GaN, +1.5% shear deformation between [1-100] and [0001] | PBE | energy relative to the unstrained cell 0.749 meV/atom | shear stress 1.344 GPa
AlBN2 (space group Cm), -0.5% (001) biaxial strain | PET-OMat-S (machine-learned potential) | energy relative to the unstrained cell 0.763 meV/atom | mean in-plane stress, positive in tension -2.714 GPa
Zn4S2SeTe (space group Pmm2), -3% (010) biaxial strain | MACE-MPA-0 (machine-learned potential) | energy relative to the unstrained cell 13.73 meV/atom | mean in-plane stress, positive in tension -3.174 GPa
B11 ZrAg (space group P4/nmm), -1% (100) biaxial strain | PET-OMAD-S (machine-learned potential) | energy relative to the unstrained cell 1.021 meV/atom | mean in-plane stress, positive in tension -0.907 GPa
Mo3WS8 (space group Imm2), +1.5% uniaxial strain along [001] | MACE-MPA-0+D3(BJ) (machine-learned potential) | energy relative to the unstrained cell 3.284 meV/atom | uniaxial stress, positive in tension 3.907 GPa
Sn3SeO6 (space group P-1), -0.8% (001) biaxial strain | rev-vdW-DF2 | energy relative to the unstrained cell 0.577 meV/atom | mean in-plane stress, positive in tension -0.532 GPa
K2BaSnO4 (space group C2/m), +3.6% biaxial strain in the (100) plane, other dimensions held | PBEsol | energy relative to the unstrained cell 21.91 meV/atom | mean in-plane stress, positive in tension 5.438 GPa
Cs2GeI6 (space group Fm-3m), -2.4% uniaxial strain along [110] | SevenNet-0 (machine-learned potential) | energy relative to the unstrained cell 0.641 meV/atom | uniaxial stress, positive in tension -0.203 GPa
rock-salt MgSe (space group Fm-3m), +0.75% strain applied along the [110] axis | r2SCAN | energy relative to the unstrained cell 0.405 meV/atom | uniaxial stress, positive in tension 0.840 GPa
ordered PbS0.2Se0.8 (space group I4/mmm), -2.25% biaxial (110) strain at constant perpendicular cell length | GFN1-xTB (tight binding) | energy relative to the unstrained cell 25.65 meV/atom | mean in-plane stress, positive in tension -7.559 GPa
zinc-blende GaP (space group F-43m), -2% biaxial strain in the (110) plane | GFN1-xTB (tight binding) | energy relative to the unstrained cell 8.154 meV/atom | mean in-plane stress, positive in tension -2.958 GPa
Sr2HfRuO6 (space group C2/m), +4.5% biaxial strain in the (001) plane | MACE-MPA-0 (machine-learned potential) | energy relative to the unstrained cell 37.73 meV/atom | mean in-plane stress, positive in tension 10.01 GPa